Simulation summary

We ran spin-polarized r2SCAN+rVV10 on geometries relaxed without spin on a wurtzite-structured Al0.75Sc0.25N(0001) thin film with titanium-terminated TiB2(0001) top and bottom electrodes shorted together (film thickness: 8 cation planes, alloy order: zigzag minority-cation chains, electrodes: AlB2-type TiB2 strained to the film, interfaces: abrupt, single domain) (remark: the same calculation in HSE06 missed its lab check; the electrode is strained by up to 6.8%) and found that its electron barrier (interface that the polarization points away from) is 1.21 eV, its electron barrier (interface that the polarization points toward) is 1.65 eV, its hole barrier (interface that the polarization points away from) is 2.98 eV and its hole barrier (interface that the polarization points toward) is 2.54 eV.
We ran r2SCAN-D4//ωB97X-D3(BJ) on the polar dissociation of an isolated AsCl2Br molecule to AsCl2⁺ and Br⁻ by electron impact (remark: not checked against measurements) and found that its thermochemical threshold energy at 0 K is 7.97 eV.
When an unsupported (100) film with a thickness of 0.41 nm, made of Au (space group #225) (2-atomic-layer-thick film) is calculated with RPBE on rescaled r2SCAN geometries (remark: this method missed its lab check on elements' work functions), the work function is 5.13 eV.
We ran ωB97M-V//ωB97X-D3(BJ) on the gas-phase dissociation Nb(NtBu)Br2 → Nb(NtBu)Br + Br (remark: not checked against measurements) and found that its bond dissociation energy at 0 K is 4.23 eV.
When one Cs atom on free-standing monolayer 1H-TaS2 with one S vacancy in the upper face is calculated with RPBE on rev-vdW-DF2 geometries (remark: the same calculation in r2SCAN+rVV10 missed its lab check; a site away from the opening is lower), the binding energy (at its deepest site, against the free atom, positive if bound) is 2.86 eV and the energy relative to an adatom on the pristine sheet (at its deepest site) is 0.27 eV.
We ran PBEsol ΔSCF on r2SCAN geometries on Ga on Zn's site next to N on O's site in InGaZnO4 (space group P2/m) (Ga and Zn ordered in rows, charge 0, on the O site with 2 Ga at 1.89 to 1.90 Å and 2 Zn at 1.99 to 2.34 Å, atom: Ga with 4 O at 1.90 to 2.00 Å and 1 N at 2.00 Å, part of the defect) (remark: such values missed their lab check, which had only other elements) and found that its core-level Ga 2p binding-energy shift (relative to the perfect crystal) is -0.25 eV.
We ran ωB97M-V//ωB97X-D3(BJ) on the gas-phase ion-pair formation e⁻ + MgCp(NCO) → Mg(NCO)⁺ + Cp⁻ + e⁻ (remark: not checked against measurements) and found that its thermochemical threshold energy at 0 K is 9.55 eV.
When MoCl3* on Mo(110) is calculated with detailed balance with unit sticking on RPBE//rev-vdW-DF2 (remark: the same calculation in rev-vdW-DF2 missed its lab check on binding energies; some starts fell apart, so it may be short-lived), the log10 of the desorption rate constant in s⁻¹ (200 °C) is -15.0, the log10 of the desorption rate constant in s⁻¹ (300 °C) is -9.2 and the log10 of the desorption rate constant in s⁻¹ (400 °C) is -5.2.
When the etch step *Hf + *NH2 + HF(g) + NH3(g) → *Hf-F + NH3(g) + NH3(g) (HF turning NH2 into NH3, with NH3 as the proton's relay) on monoclinic HfO2(001) after amination, with 3.8 bridging NH2 and 3.8 bridging OH per nm² (cell area 1.06 nm²) is calculated with ωB97M-V//r2SCAN+rVV10 (remark: not checked against measurements; a better way to the gas may need less; the surface is metastable, as it has a lower form), the desorption energy of both gaseous products is 1.70 eV.
We ran r²SCAN on N occupying the oxygen site in amorphous 2:1:3 In-Ga-Zn oxide (charge +1, as N bonded to an O, with O bonded to In at 2.20 Å, In at 2.31 Å, and N bonded to Ga at 1.89 Å, Zn at 1.96 Å, In at 2.18 Å) (remark: a learned potential made the glass) and found that its O-N bond length is 1.523 Å, its highest harmonic wavenumber of the defect's atoms, with the host held is 772 cm-1, its Bader charge of that O is -0.86 e and its Bader charge of that N is -0.91 e.
When vacancy-mediated Hf self-diffusion in HfN (space group #225) (diffusion of a constituent element) is calculated with r²SCAN (remark: not checked against measurements; activation energies built on it missed their lab check), the migration barrier (in all three dimensions) is 4.74 eV.
When P42/nmc tetragonal Hf0.5Zr0.5O2, Zn on 9.38% of cation sites, compensating O vacancies on 4.69% of O sites (relaxed lattice parameters and positions (zero stress), one Zr15Hf14Zn3O61 SQS, no configurational averaging) is calculated with r2SCAN+rVV10 (remark: not checked against measurements; the tetragonal cell is distorted, and is tetragonal only on average), the Hill bulk modulus is 202 GPa and the Hill shear modulus is 84 GPa.
When an H atom (neighbours In at 1.79 Å (which has 4 O), In at 2.29 Å (5 O); nearest O at 2.93 and 2.99 Å) at an O vacancy holding one H (charge +1; as H on metal; the missing O was bonded to 2 In and 1 Zn; nearest metals In at 2.0 Å, Zn at 2.1 Å, In at 2.2 Å, In at 3.1 Å and Zn at 3.7 Å) in amorphous oxide of In and Zn in the atomic ratio 1:1 is calculated with r²SCAN (remark: such values missed their lab check, which had only other elements; a learned potential made the glass), the quadrupole coupling C_Q of ²H is 0.058 MHz and the field-gradient asymmetry η is 0.12.
We ran harmonic transition-state theory on rev-vdW-DF2 on the surface dissociation step CH3CH* + * → CH3C* + H* on Al/Rh-terminated RhAl(110) (remark: this method missed its lab check on barriers) and found that its log10 of the forward rate constant in s⁻¹ (200 °C) is 8.4, its log10 of the forward rate constant in s⁻¹ (300 °C) is 9.3, its log10 of the forward rate constant in s⁻¹ (400 °C) is 9.9 and its log10 of the backward rate constant in s⁻¹ (300 °C, per site at unit coverages) is 5.7.
When the reaction N-H* + Hf(NO3)4 → N-Hf(NO3)3* + HNO3 on amorphous Si3N4 with 4.3×10¹⁴ cm⁻² NH2 and 4.3×10¹⁴ cm⁻² NH (1.16 nm² surface unit cell, gas-phase pressure of 10 Pa) is calculated with transition-state theory on rev-vdW-DF2//r2SCAN+rVV10 (remark: this method missed its lab check on sticking probabilities; crowded by its periodic images; its edge-sharing tetrahedra may be unusually reactive; one patch of a glass that a learned potential made; the slab has a lower form), the log10 of the net rate per site in s⁻¹, ignoring competing reactions (150 °C) is 0.6, the log10 of the net rate per site in s⁻¹, ignoring competing reactions (250 °C) is 1.3, the log10 of the net rate per site in s⁻¹, ignoring competing reactions (350 °C) is 0.6 and the log10 of the net rate per site in s⁻¹, ignoring competing reactions (450 °C) is 0.0.
When an O atom (of a hydroxyl; neighbours In at 2.14 Å (which has 4 O), In at 2.25 Å (6 O), In at 2.40 Å (6 O); H at 0.990 Å; 0.99 Å from the defect) at interstitial H (charge +1; as a hydroxyl; nearest metals In at 2.6 Å, In at 2.7 Å, In at 2.8 Å, Ga at 2.8 Å and In at 3.0 Å) in a-InGaZnO (In:Ga:Zn = 3:1:1) is calculated with LAK with a full core hole on r2SCAN geometries (remark: such values missed their lab check; a learned potential made the glass), the shift of the onset of the O K-edge absorption (relative to the same atom without the defect) is 2.16 eV and the shift of the centroid of the O K-edge absorption (relative to the same atom without the defect) is 1.01 eV.
When a single interstitial Al atom in a-In2O3 (q = +3, mean over supercells) is calculated with r2SCAN+rVV10 on r2SCAN geometries (remark: not checked against measurements; a learned potential made the glass), the barrier to migrate 10 Å from its lowest site is 3.16 eV.
We ran B2GP-PLYP-D3(BJ)//ωB97X-D3(BJ) on gaseous SiFI3 (name: fluorotriiodosilane) and found that its vertical ionization energy is 9.44 eV and its adiabatic ionization energy is 9.34 eV.
We ran B2GP-PLYP-D3(BJ)//ωB97X-D3(BJ) on the gas-phase dissociative ionization e⁻ + GeMe2Br → GeMeBr + CH3⁺ + 2 e⁻ (remark: not checked against measurements) and found that its thermochemical threshold energy at 0 K is 11.48 eV.
When a B atom (bonded to 3 H, and to 3 Ir of the surface) of intact adsorbed BH3 on (111) surface of iridium with 25% of its fcc hollows occupied by oxygen in a 2×2 superstructure (adsorbed at a surface density of 0.98 × 10¹⁴ per cm²) is calculated with RPBE ΔSCF on r2SCAN+rVV10 geometries (remark: not checked against measurements; at best metastable, as a reacted form is lower), the core-level B 1s binding-energy shift (relative to B bonded to 3 H in gaseous BH3, after adding the adsorbate-free surface's work function) is -3.33 eV.
We ran transition-state theory on r2SCAN+rVV10 on the reaction Mo(MeCp)(CO)2(NO) → O* + C8H7MoNO2* (Mo(MeCp)(CO)2(NO) = dicarbonyl(methylcyclopentadienyl)(nitrosyl)molybdenum) on bare W(110) surface (1.13 nm² surface unit cell, gas-phase pressure of 10 Pa) (remark: this method missed its lab check on sticking probabilities; an upper limit; no saddle was found; the adsorbed molecule has a nearly broken bond) and found that its log10 of the net rate per site in s⁻¹, ignoring competing reactions (150 °C) is 4.2, its log10 of the net rate per site in s⁻¹, ignoring competing reactions (250 °C) is 4.2, its log10 of the net rate per site in s⁻¹, ignoring competing reactions (350 °C) is 4.1 and its log10 of the net rate per site in s⁻¹, ignoring competing reactions (450 °C) is 4.1.
We ran PBE0-D3(BJ)/SMD//B3LYP-D4 on the In-N hydrolysis step in acidic wet etching of InN (modeled by the InCl2(H2O)-NH2 cluster) with aqueous H3O⁺ (3 additional explicit water molecules, 1 M etchant, hydrolysis) (remark: this method missed its lab check; the metal has fewer neighbors than in many solids, so may react far more easily than its film; the metal may hold too few waters; ωB97M-V's barriers on metals are below measured ones) and found that its Gibbs energy barrier at 25 °C (largest rise from the reactants or any minimum reached first) is 59.1 kJ/mol and its log10 of the Eyring rate per bond in s⁻¹ (25 °C, 1 mol/L of etchant) is 2.4.
When the gas-phase reaction Si(OMe)4 → SiH(OMe)3 + HCHO is calculated with r2SCAN-D4//PBE0-D3(BJ) (remark: not checked against measurements), the reaction enthalpy at 298 K is 212.8 kJ/mol.
When YIr4B4 (space group #86) (relaxed using the r2SCAN functional) is calculated with HSE06, the mean Fermi velocity is 4.59 ×10⁵ m/s.